RbNi4O8 (C2/m) / r2SCAN+rVV10 (remark: the magnetic order is undecided) / largest atomic moment 0.79 μB / magnetisation 0.06 T / size of the spin polarisation at Fermi level 28 % / lead of parallel spins over the best other order 2 meV per magnetic atom
Ca3Mn2Si3O12 (I41/a) / r2SCAN+U / largest atomic moment 3.38 μB / magnetisation 0.00 T / lead of parallel spins over the best other order -2 meV per magnetic atom
BaSrMn4P4 (P4/mmm) / r2SCAN meta-GGA / largest atomic moment 3.66 μB / magnetisation 0.00 T
RbCoCrF6 (F-43m) / r2SCAN meta-GGA / largest atomic moment 2.63 μB / magnetisation 0.00 T
SrMn3O4 (Pm-3m) / r2SCAN meta-GGA / largest atomic moment 4.30 μB / magnetisation 0.00 T / lead of parallel spins over the best other order -55 meV per magnetic atom
Hg2NiWO6 (R3) / r2SCAN+U / largest atomic moment 1.68 μB / magnetisation 0.08 T / lead of parallel spins over the best other order 3 meV per magnetic atom
U2TiO6 (P2/c) / r2SCAN meta-GGA (remark: the magnetic order is undecided) / largest atomic moment 1.67 μB / lead of parallel spins over the best other order 1 meV per magnetic atom
Mn6Ge11O28 (P-1) / r2SCAN+U+rVV10 (remark: the magnetic order is undecided) / largest atomic moment 4.18 μB / magnetisation 0.00 T
half-Heusler NbCoSb (F-43m) / r2SCAN meta-GGA / largest atomic moment 0.62 μB / magnetisation 0.22 T / size of the spin polarisation at Fermi level 92 % / lead of parallel spins over the best other order 21 meV per magnetic atom
CoWCl5 (C2221) / r2SCAN+U+rVV10 / largest atomic moment 2.62 μB / magnetisation 0.00 T
K3MnS4 (I-43m) / r2SCAN meta-GGA / largest atomic moment 1.89 μB / magnetisation 0.00 T / lead of parallel spins over the best other order -10 meV per magnetic atom
KNiCrF6 (F-43m) / r2SCAN+U+rVV10 / largest atomic moment 2.44 μB / magnetisation 0.49 T / lead of parallel spins over the best other order 13 meV per magnetic atom
Li2AlMoO4 (Cmc21) / r2SCAN+U / largest atomic moment 1.56 μB / magnetisation 0.00 T / lead of parallel spins over the best other order -621 meV per magnetic atom
K2Fe(CO3)2 (C2/m) / r2SCAN+U / largest atomic moment 3.51 μB / magnetisation 0.00 T / lead of parallel spins over the best other order -9 meV per magnetic atom
VNi2Si2 (Immm) / r2SCAN meta-GGA / largest atomic moment 1.75 μB / magnetisation 0.00 T / size of the spin polarisation at Fermi level 0.0 % / lead of parallel spins over the best other order -5 meV per magnetic atom
TaFe2 (P63/mmc) / r2SCAN meta-GGA / largest atomic moment 2.55 μB / magnetisation 1.24 T / size of the spin polarisation at Fermi level 36 % / lead of parallel spins over the best other order 43 meV per magnetic atom